First-principles data

We ran rev-vdW-DF2 on AlBN2 (Pm) (+1.5% isotropic strain within the (100) plane) and found that its calculated band gap is 1.6 eV.
When Ni2B (C2/m) is calculated with DFT-HSE06, the calculated band gap is 0.0 eV. Experiment gives Ni2B (I4/mcm) a band gap of 0 eV (metallic, no gap).
We ran DFT (LDA) on Mg2SnGeO6 (C2/m) and found that its calculated band gap is 2.4 eV.
When Rb4ClBr3 (Pm-3m) is calculated with DFT-HSE06, the calculated band gap is 5.5 eV.
We ran DSH on CsCdTlCl6 (P312) and found that its calculated band gap is 5.8 eV.
We ran HISS on BaSr2Zn (I4/mmm) and found that its calculated band gap is 0.0 eV.
We ran DFT-PBEsol on YGe (P2_1/m) and found that its calculated band gap is 0.0 eV. In experiments on YGe (Cmcm), the band gap is 0 eV (metallic, no gap).
We ran r2SCAN+SOC on HfCuAl (P4/nmm) (at the lattice parameters of HfCuSn) and found that its calculated band gap is 0.0 eV.
When GaScO3 (R3c) is calculated with r2SCAN+D3(BJ), the calculated band gap is 4.8 eV.
When Sn2TeS2 (C2/m) is calculated with DFT (LDA), the calculated band gap is 0.0 eV.
When HfTi2V6Mn3 (Immm) (-1.2% isotropic strain within the (001) plane) is calculated with HISS, the calculated band gap is 0.0 eV.
We ran DFT-HSE06 on barium gallate (BaGa2O4) (P2_1) (at the lattice parameters of SrGa2O4) and found that its calculated band gap is 5.2 eV.
We ran HISS on Ba5Ca3Cd2 (P1) and found that its calculated band gap is 0.0 eV.
We ran DFT-HSE06 on Co3PtGeSi3 (R3) and found that its calculated band gap is 0.0 eV.
We ran HSE12 on W3Zn2CdMg6 (Fmmm) and found that its calculated band gap is 0.0 eV.
We ran DFT-HSE06 on CuGaSiSe4 (I-4) and found that its calculated band gap is 2.6 eV.
We ran r2SCAN+D3(BJ)-ATM on Fr2AgBiBr2Cl4 (I4/mmm) and found that its calculated band gap is 1.9 eV.
We ran r2SCAN0 on Be3Mg3S5Te (P3m1) and found that its calculated band gap is 3.4 eV.
We ran DFT-HSE06 on LaBiO2S (I4mm) and found that its calculated band gap is 2.7 eV.
When Cs3RbNa2P2 (P3m1) is calculated with DFT (LDA), the calculated band gap is 0.2 eV.
We ran DFT-HSE06 on α-tin (Fd-3m) (-1% isotropic strain within the (110) plane) and found that its calculated band gap is 0.0 eV. Experimentally, unstrained Sn (α (gray tin), Fd-3m) has a band gap of 0.0 eV (zero-gap).
We ran r2SCAN+D3(BJ) on Hf2NbTiN2 (Amm2) and found that its calculated band gap is 0.0 eV.
When V2Ni3 (I4/mmm) is calculated with DFT-HSE06, the calculated band gap is 0.0 eV.
When strontium oxide (SrO) (P6_3/mmc) (initialized in the P63/mmc phase) is calculated with DFT-HSE06, the calculated band gap is 3.9 eV. Experiment gives SrO (Fm-3m) a band gap of 5.8 eV.